First-principles data

| Compound | Symmetry | Functional | Remark | Cell volume per atom [A^3/atom] |
|---|---|---|---|---|
| W2MnRu | Fm-3m | HSE12 | doubtful: the cell isn't fully relaxed | 14.8 |
| ZnSbAs | #156 | mBEEF | - | 21.3 |